Simulation summary

According to HISS, Ga replacing As near the interface between an Al2O3 overlayer and In0.5Ga0.5As(110) (at 9.1 Å into In0.5Ga0.5As off interface 2, the In0.5Ga0.5As (110) lower face bordering Al2O3, with bonds to 2 Ga and 2 In) (remark: one site in one model; one charge is only metastable; the same calculation in HSE06 missed its lab check) has an ε(+2/+1) − E_VBM, In0.5Ga0.5As of -0.18 eV. According to HISS, phosphorus vacancy near the heterointerface of pseudomorphic In0.5Ga0.5As grown on InP(001) (d = 2.3 Å from interface 1 into InP, NN: 4 In) (remark: one site in one model; the same calculation in HSE06 missed its lab check) has an ε(+1/-1) − E_VBM, In0.5Ga0.5As of 0.82 eV.